Simulation summary

| crystal | system | functional | remark | result |
|---|---|---|---|---|
| clean Ir(100) surface after uptake of 0.9 N atoms/nm² | reaction 1/2 N2(g) → N(surface), 1.18 nm² cell | r²SCAN+rVV10 | this method missed its lab check | mean reaction energy between zero coverage and this coverage -0.28 eV |
| rearranged form of amorphous SiO2 with F, after adsorbing 5.5 HF per nm² | reaction HF(g) → HF(surface, split or whole), 1.45 nm² cell | rev-vdW-DF2//r²SCAN+rVV10 | not checked against measurements; a rebuilt layer, which a real surface needn't reach; one patch of a glass that a learned potential made | mean ΔE_rxn from 4.1 nm⁻² up to this coverage -0.68 eV |
| TiN(100) surface carrying 5.6 adsorbed iodine atoms per nm², with no adsorbates beforehand | reaction 1/2 I2(g) → I(surface), 0.71 nm² cell | rev-vdW-DF2//r²SCAN+rVV10 | not checked against measurements | mean reaction energy between zero coverage and this coverage -1.58 eV; mean ΔE_rxn from 2.8 nm⁻² up to this coverage -1.48 eV |
| aminated monoclinic HfO₂(001) (3.8 bridging NH₂/nm², 3.8 bridging OH/nm²) after adsorption of 7.6 HF/nm² | reaction HF(g) → HF(surface, split or whole), 1.05 nm² cell | HSE06//r²SCAN+rVV10 | not checked against measurements; a rebuilt layer, which a real surface needn't reach; the starting surface has a lower form | mean reaction energy between zero coverage and this coverage -1.54 eV; mean ΔE_rxn from 5.7 nm⁻² up to this coverage -1.16 eV |
| surface obtained from bare rutile SnO₂(110) by removing 2.3 O per nm² and incorporating 2 Br for every O lost | reaction O(surface) + Br2(g) → 2 Br(surface) + 1/2 O2(g), 1.29 nm² cell | rev-vdW-DF2//r²SCAN+rVV10 | not checked against measurements; sensitive to the slab's thickness | mean reaction energy between zero coverage and this coverage -0.62 eV |
| GaN(10-10), with one OH on each top Ga and one H on each top N, after adsorbing 6.1 HCl per nm² | reaction HCl(g) → HCl(surface, split or whole), 0.99 nm² cell | r²SCAN+rVV10 | not checked against measurements; a rebuilt layer, which a real surface needn't reach | mean reaction energy between zero coverage and this coverage -1.12 eV; mean ΔE_rxn from 4.1 nm⁻² up to this coverage -0.96 eV |
| surface obtained from bare rutile GeO₂(110) by removing 1.9 O per nm² and incorporating 2 Cl for every O lost | reaction O(surface) + 2 HCl(g) → 2 Cl(surface) + H2O(g), 1.07 nm² cell | RPBE//r²SCAN+rVV10 | not checked against measurements; sensitive to the slab's thickness | mean reaction energy between zero coverage and this coverage -0.42 eV; mean ΔE_rxn from 0.9 nm⁻² up to this coverage -0.40 eV |
| (2×1) O/W(110) surface (1/2 ML O in 3-fold hollows) with an additional 14.2 adsorbed F per nm² | reaction 1/2 F2(g) → F(surface), 1.13 nm² cell | RPBE//r²SCAN+rVV10 | r2SCAN+rVV10 missed its lab check; a rebuilt layer, which a real surface needn't reach | mean reaction energy between zero coverage and this coverage -3.15 eV; mean ΔE_rxn from 10.6 nm⁻² up to this coverage -3.09 eV |
| diamond(111), with one H on each top C atom, after replacing 4.6 H per nm² by Cl | reaction H(surface) + 1/2 Cl2(g) → Cl(surface) + 1/2 H2(g), 0.88 nm² cell | r²SCAN+rVV10 | this method missed its lab check on metals | mean reaction energy between zero coverage and this coverage -0.32 eV |
| InP(110) surface carrying 1.4 adsorbed bromine atoms per nm², with no adsorbates beforehand | reaction HBr(g) → Br(surface) + 1/2 H2(g), 1.47 nm² cell | r²SCAN+rVV10 | this method missed its lab check on metals | mean reaction energy between zero coverage and this coverage -0.95 eV |
| rearranged form of fluorinated α-Al2O3(1-102), with terminal F and bridging F, after replacing 1.6 O per nm² by 2 F each | reaction O(surface) + F2(g) → 2 F(surface) + 1/2 O2(g), 1.22 nm² cell | r²SCAN+rVV10 | not checked against measurements; a rebuilt layer, which a real surface needn't reach | mean reaction energy between zero coverage and this coverage -5.05 eV |
| HCl/Cu₂O(111) (2.4 molecules nm⁻² adsorbed on the clean surface) | reaction HCl(g) → HCl(surface, split or whole), 1.24 nm² cell | r²SCAN+rVV10 | not checked against measurements; a rebuilt layer, which a real surface needn't reach | mean reaction energy between zero coverage and this coverage -2.06 eV; mean ΔE_rxn from 0.8 nm⁻² up to this coverage -1.97 eV |
| initially bare Si(111), with adatoms and rest atoms (2×2), after adsorbing 3.9 HF per nm² | reaction HF(g) → HF(surface, split or whole), 1.53 nm² cell | RPBE//r²SCAN+rVV10 | r2SCAN+rVV10 missed its lab check on metals; a rebuilt layer, which a real surface needn't reach | mean reaction energy between zero coverage and this coverage -2.36 eV; mean ΔE_rxn from 2.0 nm⁻² up to this coverage -2.00 eV |
| CoSi₂(111) (Si/Co/Si trilayer termination) + 12.8 Cl/nm² (adsorbed on the bare surface) | reaction 1/2 Cl2(g) → Cl(surface), 1.10 nm² cell | r²SCAN+rVV10 | not checked against measurements; a rebuilt layer, which a real surface needn't reach | mean reaction energy between zero coverage and this coverage -1.89 eV; mean ΔE_rxn from 8.2 nm⁻² up to this coverage -1.03 eV |
| clean Ru(101̄0) surface after uptake of 4.4 H atoms/nm² | reaction H(g) → H(surface), 0.92 nm² cell | RPBE//r²SCAN+rVV10 | r2SCAN+rVV10 missed its lab check; its electronic state is in doubt; r2SCAN+rVV10's magnetism here may be an artefact | mean reaction energy between zero coverage and this coverage -2.72 eV |
| β-Si₃N₄(0001) with 6.0 OH and 6.0 NH per nm², after replacing 6.0 OH per nm² by Br | reaction OH(surface) + 1/2 Br2(g) → Br(surface) + 1/2 O2(g) + 1/2 H2(g), 1.50 nm² cell | r²SCAN+rVV10 | not checked against measurements; the starting surface has a lower form | mean reaction energy between zero coverage and this coverage 2.29 eV |
| initially bare Si₀.₅Ge₀.₅(100)-p(2×2) with buckled dimers after adsorption of 6.5 O per nm² | reaction 1/2 O2(g) → O(surface), 1.23 nm² cell | r²SCAN+rVV10 | this method missed its lab check on metals; a rebuilt layer, which a real surface needn't reach; one random arrangement of the alloy | mean reaction energy between zero coverage and this coverage -4.18 eV; mean ΔE_rxn from 3.3 nm⁻² up to this coverage -4.36 eV |
| initially bare NiSi(010), in the setting Pnma, whose b is the shortest axis, after adsorbing 3.5 O per nm² | reaction O(g) → O(surface), 1.13 nm² cell | r²SCAN+rVV10 | not checked against measurements; a rebuilt layer, which a real surface needn't reach; the starting surface has a lower form | mean reaction energy between zero coverage and this coverage -6.71 eV |
| C54-TiSi₂(001), restructured from the clean surface, after adsorbing 0.6 I per nm² | reaction 1/2 I2(g) → I(surface), 1.57 nm² cell | RPBE//r²SCAN+rVV10 | not checked against measurements | mean reaction energy between zero coverage and this coverage -1.40 eV |
| NbN(100) surface carrying 10.3 adsorbed hydrogen atoms per nm², with no adsorbates beforehand | reaction 1/2 H2(g) → H(surface), 0.78 nm² cell | rev-vdW-DF2//r²SCAN+rVV10 | not checked against measurements; a rebuilt layer, which a real surface needn't reach | mean reaction energy between zero coverage and this coverage -0.06 eV; mean ΔE_rxn from 7.7 nm⁻² up to this coverage -0.10 eV |
| H-terminated 4H-SiC(0001) (one H per top Si) with 3.1 H per nm² replaced by Br | reaction H(surface) + 1/2 Br2(g) → Br(surface) + 1/2 H2(g), 0.98 nm² cell | RPBE//r²SCAN+rVV10 | r2SCAN+rVV10 missed its lab check on metals; on the hexagonally stacked one of this polytype's two terraces | mean reaction energy between zero coverage and this coverage -1.02 eV |
| initially bare Ge(100), with buckled dimers (p(2×2)), after adsorbing 1.6 I per nm² | reaction HI(g) → I(surface) + 1/2 H2(g), 1.28 nm² cell | HSE06//r²SCAN+rVV10 | r2SCAN+rVV10 missed its lab check on metals | mean reaction energy between zero coverage and this coverage -1.40 eV |
| clean Nb(110) surface after uptake of 4.3 F atoms/nm² | reaction HF(g) → F(surface) + 1/2 H2(g), 0.92 nm² cell | RPBE//r²SCAN+rVV10 | r2SCAN+rVV10 missed its lab check | mean reaction energy between zero coverage and this coverage -1.68 eV |
| initially bare ZrN(100), after adsorbing 9.5 Cl per nm² | reaction Cl(g) → Cl(surface), 0.84 nm² cell | r²SCAN+rVV10 | not checked against measurements | mean reaction energy between zero coverage and this coverage -4.26 eV |